corundum (Al2O3), lanthanum–copper defect pair (La_Al–Cu_i), charge +1, atom: Al with 6 O at 1.81 to 2.11 Å and 1 Cu at 2.17 Å, 2.2 Å from the defect
functional: PBEsol ΔSCF on r2SCAN geometries
remark: such values missed their lab check, which had only other elements
Al 2p core-level shift (CLS) referenced to the ideal bulk crystal: 0.18 eV

wurtzite AlN [P63mc], carbon–lithium defect pair (C_N–Li_Al), charge -1, atom: Al with 3 N at 1.87 to 1.93 Å and 1 C at 1.93 Å, 1.9 Å from the defect
functional: r2SCAN ΔSCF
remark: such values missed their lab check, which had only other elements
Al 2p core-level shift (CLS) referenced to the ideal bulk crystal: -0.85 eV
Al 2p initial-state CLS vs. defect-free bulk: -0.70 eV
final-state contribution to the Al 2p core-level shift relative to the perfect crystal: -0.15 eV